Calculated properties

Formula; Symmetry; Functional; Energy of formation [eV/atom]
La₃SiBr₃; I4₁32; r2SCAN+rVV10; -1.7